crystal & symmetry & case & theory & lattice parameter a [angstrom] & b [angstrom] & c lattice constant [angstrom] & calculated density [g/cc] & average distance from each atom to its closest neighbor [angstrom] & distance from aluminum to the closest atom in its first coordination shell [angstrom] \\
\hline
ordered Ga0.5Al0.5N & Pmn2_1 & uniaxial [100] strain of -1.2% & DFT-PBE & 3.134 & 5.515 & 5.146 & 4.657 & 1.911 & 1.894 \\